Simulation summary

When a two-dimensional crystal of BiSbTe3 is calculated with PBEsol, the lowest optical phonon frequency at Γ (imaginary shown as negative) is 42.55 cm-1.
We ran PBEsol on rhombohedral perovskite LaGaO3 (ε_biax = +0.75% in the (0001) plane) and found that its lowest optical phonon frequency at Γ (imaginary shown as negative) is 34.67 cm-1.
We ran MACE-MPA-0+D3(BJ) (machine-learned potential) on β-GaAlO3 [C2/m] (+1.2% biaxial strain in the (010) plane) and found that its lowest optical phonon frequency at Γ (imaginary shown as negative) is 121.3 cm-1.
We ran PBE on TaGe [P6_3/mmc] and found that its lowest optical phonon frequency at Γ (imaginary shown as negative) is 31.10 cm-1.